{"compound": "amorphous multicomponent oxide with In, Ga and Zn cations in a mole ratio of 1:2:1", "system": "O atom (bonded to 2 In, 1 Ga and 1 Zn; 2.95 Å from the defect) at interstitial H (charge -1; as H on metal; nearest metals Zn at 1.7 Å, Ga at 1.9 Å, Zn at 2.6 Å, Ga at 2.9 Å and In at 3.0 Å)", "method": "r2SCAN", "remark": "such values missed their lab check; a learned potential made the glass; usually not the lowest form at this charge; includes a lasting rearrangement of the glass", "quadrupole coupling C_Q of ¹⁷O [MHz]": 2.96, "field-gradient asymmetry η": 0.46}
{"compound": "zinc-blende SiGe", "space_group": "F-43m", "system": "Sn on Ge's site next to a vacancy of Si, an ordered alloy, charge -2", "method": "r2SCAN", "remark": "such values missed their lab check; one k-point can split like atoms by about 0.3 eV", "initial-state Ge 2p binding-energy shift from the perfect crystal (one atom 2.8 Å from the defect's centre, the lower in value of 2 sorts there) [eV]": -0.86, "initial-state Ge 2p binding-energy shift from the perfect crystal (mean over 2 atoms 2.8 Å from the defect's centre, the higher in value of 2 sorts there) [eV]": -0.79, "initial-state Ge 2p binding-energy shift from the perfect crystal (mean over 2 atoms 4.7 Å from the defect's centre) [eV]": -0.26, "initial-state Ge 2p binding-energy shift from the perfect crystal (one atom 4.8 Å from the defect's centre) [eV]": -0.31}
{"compound": "NH2- and NH-terminated a-Si3N4 (rearranged structure)", "system": "one impact of a neutral 15 eV Ar atom, incident along the normal, aimed at a point 0.1 Å from the middle of the widest gap between the top atoms, on a line that passes 1.87 Å from H 2.1 Å below the top and 0.54 Å from N 3.1 Å below the top, slab at 0 K, depths below the host's highest atom, negative above it", "method": "r2SCAN molecular dynamics", "remark": "the total energy wasn't well conserved; one trajectory, not a mean; a learned potential made the glass", "gain in potential energy (at 1.3 fs) [eV]": -0.04, "gain in potential energy (at 8.8 fs) [eV]": 0.01, "gain in potential energy (at 16.3 fs) [eV]": 0.58, "gain in potential energy (at 25.3 fs) [eV]": 4.14, "gain in potential energy (at 29.8 fs) [eV]": 6.13, "gain in potential energy (at 38.8 fs) [eV]": 6.82}
{"compound": "substitution of C6H5N3 for H2O in aqueous [Mn(H2O)6]²⁺ to form [Mn(C6H5N3)(H2O)5]²⁺", "system": "ligand, in any protonation state: benzotriazole", "method": "r2SCAN-D4/SMD//B3LYP-D4 with no outer waters", "remark": "the same calculation in ωB97M-V/SMD missed its lab check; the method's mean absolute error on like measurements is 8.8 log units", "log10 of the binding constant at 25 °C": -0.6}
{"compound": "Ga2O3 in the amorphous state", "system": "O atom (bonded to 3 Ga at 1.87 to 1.93 Å) (the lower in coupling of 2 such), quenched structure 4, no defects", "method": "r2SCAN with semicore states", "remark": "such values missed their lab check; a learned potential made the glass", "quadrupole coupling C_Q of ¹⁷O [MHz]": 3.89}
{"compound": "gas-phase dissociative ionization e⁻ + Ga(OMe)2 → Ga(OMe) + OCH3⁺ (rearranged) + 2 e⁻", "method": "PBE0-D3(BJ)//ωB97X-D3(BJ)", "remark": "not checked against measurements", "thermochemical threshold energy at 0 K [eV]": 8.81}
{"compound": "clean Ru(0001) surface", "system": "reaction [C5H6O2]H* + Hf(MeCp)2Me(OMe) → [C5H6O2]Hf(MeCp)2(OMe)* + CH4 (Hf(MeCp)2Me(OMe) = methoxo(methyl)bis(methylcyclopentadienyl)hafnium) at a full inhibitor layer of acetylacetone (enol) (bound by Hacac → C5H7O2* + ½ H2; 2.5 per nm²), 1.57 nm² slab cell, gas phase at 10 Pa", "method": "transition-state theory on rev-vdW-DF2//r2SCAN+rVV10", "remark": "not checked against measurements; with estimated vibrations", "Arrhenius activation energy of the reaction from the adsorbed state (250 °C) [eV]": 1.11, "log10 of the rate constant of the reaction from the adsorbed state in s⁻¹ (250 °C)": -0.2, "log10 of the reverse rate constant in s⁻¹ (250 °C)": -4.6, "Arrhenius activation energy of desorption of the gaseous product (250 °C) [eV]": 0.34, "log10 of the rate constant of desorption of the gaseous product in s⁻¹ (250 °C)": 12.0, "log10 of the reaction probability per collision (250 °C)": -11.7}
{"compound": "a-InGaZnO4 obtained at a quenching rate of 3 K ps⁻¹", "system": "O atom (neighbours Zn at 1.84 Å (which has 4 O), Ga at 1.88 Å (5 O), In at 2.14 Å (6 O); 2.32 Å from the defect) at an O vacancy (charge 0; the missing O was bonded to 1 In, 1 Ga and 2 Zn; nearest metals Ga at 1.6 Å, Zn at 1.9 Å, Zn at 2.5 Å, In at 2.5 Å and Ga at 3.5 Å)", "method": "r2SCAN ΔSCF", "remark": "not checked against measurements; a learned potential made the glass", "core-level O 1s binding-energy shift (relative to its element's mean in the defect-free film) [eV]": -0.71}
{"compound": "amorphous multicomponent oxide with In, Ga and Zn cations in a mole ratio of 1:1:2", "system": "Ga atom (neighbours O at 1.85, 1.86 and 1.86 Å; H at 1.58 Å; nearest metal Zn at 2.89 Å; 1.58 Å from the defect) at interstitial H (charge -1; as H on metal; nearest metals Ga at 1.6 Å, Zn at 2.1 Å, Zn at 3.0 Å, In at 3.2 Å and Zn at 3.3 Å)", "method": "LAK on r2SCAN geometries", "remark": "such values missed their lab check; a learned potential made the glass; usually not the lowest form at this charge; includes a lasting rearrangement of the glass", "quadrupole coupling C_Q of ⁷¹Ga [MHz]": -16.0, "field-gradient asymmetry η": 0.32}
{"compound": "ZnO (P63mc) with Sn on 1.39% of the Zn sites (5.9×10²⁰ cm⁻³)", "system": "periodic array of neutral dopants, at the undoped r2SCAN lattice, no spin-orbit coupling", "method": "LAK on r2SCAN geometries", "remark": "not checked against measurements; its carriers are neither clearly free nor bound", "shift of the valence band edge on doping (aligned at the host's cores) [eV]": -0.015, "spectral weight kept by the valence band edge [%]": 98, "share of the valence band edge on Sn [%]": 0.0}
{"compound": "anation of [GaF2(H2O)4]⁺ by F⁻ to yield [GaF3(H2O)3] and H2O in aqueous medium", "method": "ωB97M-V/C-PCM//B3LYP-D4 with no outer waters", "remark": "the same calculation in ωB97M-V/SMD missed its lab check", "log10 of the binding constant at 25 °C": 19.3}
{"compound": "polar orthorhombic (Pca21) Hf0.25Zr0.75O2", "system": "stress-free, one quasi-random Zr24Hf8O64 cell, uniform polarization reversal through the tetragonal structure", "method": "PBEsol", "remark": "not checked against measurements", "switching barrier [meV per formula unit]": 49.9, "spontaneous polarization (half the charge switched along c) [μC/cm²]": 54.4}
{"compound": "the gas-phase ligand exchange MoF6 + AlH3 → MoHF5 + AlH2F", "method": "ωB97M-V//ωB97X-D3(BJ)", "Eckart tunneling factor at the highest transition state (100 °C)": 1, "Eckart tunneling factor at the highest transition state (200 °C)": 1, "Eckart tunneling factor at the highest transition state (300 °C)": 1, "Eckart tunneling factor at the highest transition state (400 °C)": 1}
{"compound": "wurtzite ZnO with Na on 4.17% of the cation sites and Ga on 4.17% of the cation sites", "system": "stress-free, one quasi-random Zn44Na2Ga2O48 cell", "method": "HSE06", "remark": "the same calculation in r2SCAN+rVV10 missed its lab check", "optical permittivity perpendicular to c": 3.65, "optical permittivity along c": 3.71}
{"compound": "gas-phase dissociative electron attachment e⁻ + Sn(hmds)2 → Sn(hmds) + hmds⁻", "system": "hmds: bis(trimethylsilyl)amido", "method": "r2SCAN-D4//ωB97X-D3(BJ)", "remark": "not checked against measurements", "thermochemical threshold energy at 0 K [eV]": 0.69}
{"compound": "H-passivated Si(100)-2×1 with each dimer atom bonded to one H", "system": "reaction SiH2I2 → SiH2I* + I* (opening one of the surface's Si-Si bonds), 1.18 nm² slab cell, gas phase at 10 Pa", "method": "transition-state theory on ωB97M-V//r2SCAN+rVV10", "remark": "r2SCAN+rVV10 missed its lab check on sticking probabilities; with estimated vibrations", "log10 of the net rate per site in s⁻¹, ignoring competing reactions (150 °C)": -19.4, "log10 of the net rate per site in s⁻¹, ignoring competing reactions (250 °C)": -15.7, "log10 of the net rate per site in s⁻¹, ignoring competing reactions (350 °C)": -13.2, "log10 of the net rate per site in s⁻¹, ignoring competing reactions (450 °C)": -11.3}
{"compound": "silicon-rich a-SiN:H ([H] = 13 at.%, cell composition Si52N56H16)", "system": "reaction Si-N + HF → Si-F + H-N of one molecule with one Si-N bond, at one 1.75 Å bond picked for a low transition state, with the attacked Si bonded to 3 N and 1 Si, and the leaving N to 3 Si at angles of 113° and 116° to the bond, in the product", "method": "r2SCAN+rVV10", "remark": "the glass is a bond-switching model; the attacked bond doesn't fully break", "Bader charge of the attacked Si [e]": 2.35, "Bader charge of the leaving N [e]": -2.02, "Bader charge of the molecule's F [e]": -0.88, "Bader charge of the transferred H [e]": 0.46}
{"compound": "4H-silicon carbide", "system": "vacancy–oxygen defect pair (V(Si)–O(C)), global-minimum configuration found for each charge state", "method": "HSE06", "remark": "not checked against measurements", "lowest principal value of the elastic dipole (positive if it expands the crystal) (charge -1, Fermi level at the valence band top) [eV]": -5.2, "middle principal value of the elastic dipole (positive if it expands the crystal) (charge -1, Fermi level at the valence band top) [eV]": 0.8, "highest principal value of the elastic dipole (positive if it expands the crystal) (charge -1, Fermi level at the valence band top) [eV]": 4.4}
{"compound": "MoO2Cl2 adsorbed on Ge(100)-(2×1), with one H on each dimer atom", "system": "coverage 0.78 per nm², intact", "method": "r2SCAN+rVV10", "remark": "at best metastable, as a reacted form is lower in r2SCAN+rVV10", "deformation energy of the surface [eV]": 0.02, "deformation energy of the adsorbate [eV]": 0.03, "interaction energy of the deformed adsorbate and surface [eV]": -0.53, "nonlocal dispersion term of the adsorption energy [eV]": -0.33, "zero-point energy change on adsorption [eV]": 0.01, "highest harmonic wavenumber of the adsorbate [cm-1]": 1018}
{"compound": "alpha-alumina", "system": "oxygen–hafnium defect pair (O(i)–Hf(Al)), charge state +1, C1 symmetry", "method": "PBEsol at r2SCAN's lattice", "bond length O-O (at the defect) [Å]": 1.420}
{"compound": "NiTaTe2", "space_group": "No. 53", "system": "structure relaxed with r2SCAN, axes chosen so that a > b > c", "method": "r2SCAN with spin–orbit coupling", "remark": "without dispersion, so weakly bound layers or chains may lie too far apart", "mean Fermi velocity [×10⁵ m/s]": 2.51}
{"compound": "hydroxylated monoclinic HfO2(001), with 7.6 bridging OH per nm²", "system": "reaction O-H* + (O)2Hf(NMe2)2* → (O)3Hf(NMe2)* + HNMe2 (later ligand exchange; following O-H* + Hf(NMe2)4 → O-Hf(NMe2)3* + HNMe2 and then O-H* + O-Hf(NMe2)3* → (O)2Hf(NMe2)2* + HNMe2; the grafted Hf is bonded to three O of the surface), 1.06 nm² cell", "method": "HSE06-D3(BJ)//r2SCAN+rVV10", "remark": "not checked against measurements; may be largely strain", "reaction energy (to the separated products) [eV]": 0.80, "reaction energy (to the adsorbed products, before desorption) [eV]": -0.39, "desorption energy of the gaseous product [eV]": 1.19}
{"compound": "amorphous SiO2 of low density", "system": "one H2O molecule, at one cell's bottleneck, in a ring of 7 Si and 7 O atoms, centred 2.38 Å from the nearest atom of the undisturbed glass, closest contact H to O 1.89 Å, at the transition state", "method": "r2SCAN+rVV10", "remark": "the glass is a bond-switching model; one of the path's saddles is unconfirmed, so the barrier may be too low; a lower path may be missing", "harmonic wavenumber of the guest with the glass held still (highest mode) [cm-1]": 3880, "harmonic wavenumber of the guest with the glass held still (2nd highest mode) [cm-1]": 3750, "harmonic wavenumber of the guest with the glass held still (3rd highest mode) [cm-1]": 1580, "harmonic wavenumber of the guest with the glass held still (4th highest mode) [cm-1]": 490, "harmonic wavenumber of the guest with the glass held still (5th highest mode) [cm-1]": 350, "harmonic wavenumber of the guest with the glass held still (6th highest mode) [cm-1]": 270}
{"compound": "clean W(110) surface", "system": "(cyclopentadienyl)tris(dimethylamido)hafnium adsorbed on a full inhibitor layer of CF3COOH (bound by CF3COOH → C2OF3* + O* + ½ H2; 3.4 per nm²), less one molecule per cell,, slab cell with a surface area of 1.48 nm²", "method": "optB88-vdW//r2SCAN+rVV10", "remark": "not checked against measurements", "molecular adsorption energy (negative if bound) [eV]": -1.55}
{"compound": "the gas-phase dissociation SnCl3(NC4H8)⁺ → SnCl3 + NC4H8⁺ (rearranged)", "system": "ligand: pyrrolidino", "method": "ωB97M-V//ωB97X-D3(BJ)", "remark": "not checked against measurements; the ion is at best metastable", "dissociation energy at 0 K [eV]": -0.33}
{"compound": "Ca3Pd2", "space_group": "R-3", "system": "r2SCAN structure", "method": "PBEsol + Boltzmann transport with a constant mean free path", "remark": "the same calculation in r2SCAN missed its lab check", "apparent carrier density from the size of the mean Hall coefficient at 295 K [×10²² cm⁻³]": 4.10, "Hall mobility at 295 K per nm of mean free path [cm²/(V s)]": 0.485}
{"compound": "non-defect Al-O bond near the interface of a-InGaZn4O7 covered by a-Al2O3", "system": "0.9 Å into the amorphous Al2O3 from interface 1, total charge 0, reaction: Al-O + H2 → Al-H + H-O", "method": "r2SCAN+rVV10 + transition-state theory with a kT/h prefactor", "remark": "one path at one site in one model; not checked against measurements", "log10 of the zero-point-corrected reverse rate per second (at 125 °C)": 9.0, "log10 of the zero-point-corrected reverse rate per second (at 400 °C)": 10.8}
{"compound": "gas-phase reaction Cr(hfac)3 → Cr(hfac)2 + hfac", "system": "hfac: hexafluoroacetylacetonato", "method": "ωB97M(2)//PBE0-D3(BJ)", "remark": "not checked against measurements", "bond dissociation enthalpy at 298 K [kJ/mol]": 347.9}
{"compound": "GaN with SiO2 films on its polar faces", "system": "Ga atom (bonded to 3 O at 1.78 to 1.92 Å and 1 N at 1.97 Å; 2.5 Å from the defect's centre; 1.2 Å into the amorphous SiO2 from the interface at the N face (000-1) of GaN) at interstitial H (charge +1; 3.6 Å into the amorphous SiO2 from the interface at the N face (000-1) of GaN) in a stack", "method": "r2SCAN ΔSCF on HSE06 geometries", "remark": "atoms' shifts narrowly missed their lab check; one small model of the interface; includes this model's interface dipole", "core-level Ga 2p binding-energy shift (relative to the mean line inside the GaN without the defect) [eV]": 1.06}
{"compound": "an adlayer of atomic F on Al-terminated Al3Ti(110)", "system": "1.4 nm² cell", "method": "RPBE//rev-vdW-DF2", "remark": "not checked against measurements", "mean formation energy per adsorbate (0.7 per nm², against F2(g)) [eV]": -3.94}
{"compound": "Ta(CH2)(CH3)2Cl2(ads) → Ta(CH3)2Cl2(ads) + CH2(ads) on Al3Ta(110) with Al termination", "method": "r2SCAN+rVV10//rev-vdW-DF2", "remark": "this method puts whole depositions too far uphill", "reaction energy (each species adsorbed separately) [eV]": -0.48}
{"compound": "electron ionization of gaseous SiCl(NH2) with neutral loss of SiCl to leave NH2⁺ and 2 free electrons", "method": "CCSD(T)//ωB97X-D3(BJ)", "remark": "not checked against measurements", "thermochemical threshold energy at 0 K [eV]": 15.61}